Simulation summary

- Ti₂Zr₃Pb₅O₁₅ [Cmm2, No. 35]: DFT (r2SCAN) band gap pressure coefficient -6.3 meV/GPa, calculated band gap volume deformation potential 0.66 eV, calculated hydrostatic deformation potential of the lowest direct gap (dE/d ln V) 2.36 eV, bulk modulus under hydrostatic loading 106 GPa
- VZnCsP₆O₁₈ [P1, No. 1]: r2SCAN+U band gap pressure coefficient 12.2 meV/GPa, calculated band gap volume deformation potential -0.47 eV, calculated hydrostatic deformation potential of the lowest direct gap (dE/d ln V) -0.37 eV, logarithmic volume derivative of the magnetic moment 0.05, bulk modulus under hydrostatic loading 38.4 GPa